With ωB97X-D3(BJ), we obtain for the bimolecular gas-phase exchange BBr<sub>2</sub>CH<sub>3</sub> + Al(CH<sub>3</sub>)<sub>3</sub> → BBr(CH<sub>3</sub>)<sub>2</sub> + Al(CH<sub>3</sub>)<sub>2</sub>Br a B–Br bond distance (reacting bond, first reactant) of 1.91 Å, a Mayer bond order of the reacting B-Br bond in the first reactant of 1.33, a Hirshfeld partial charge on the B atom of the first reactant of 0.14 e, an Al–C bond length (reacting bond, second reactant) of 1.96 Å, a BO_Mayer(Al–C) of the reacting bond in reactant 2 of 1.05 and a charge on the aluminum centre in the second reactant by Hirshfeld partitioning of 0.59 e.